compound, symmetry, system, method, remark, result
Ga3BN2P2, #115, -, r2SCAN, -, computed smallest direct gap 0.531 eV
Cs2MgPbSe3S, #8, -, r2SCAN, -, computed band gap 1.47 eV
CdMgZnS3, #9, -, r2SCAN, -, hole mass (harmonic mean over directions) 0.496 m_e; highest zone-centre vibration of the computed cell 349.1 cm⁻¹; energy of mixing from CdZn2S3 and CdMg2S3 in the Cc structure 3.561 meV/atom
NbCu, #123, -, PBEsol, -, volume 14.4 Å³ per atom
NaAlTe2, #5, -, PET-OMat-S (machine-learned potential), -, formation energy -0.68 eV per atom
W2Nb2Si3Ge, #6, -, PBEsol, -, volume 15.4 Å³ per atom
Ba2ScBiO6, #148, +2% biaxial strain in the (0001) plane, HSE06, -, lowest optical phonon at the zone centre (negative if imaginary) 19.86 cm⁻¹
Ti5W, #123, -, r2SCAN, doubtful: two programs disagree under PBEsol, lattice constant c 10.18 Å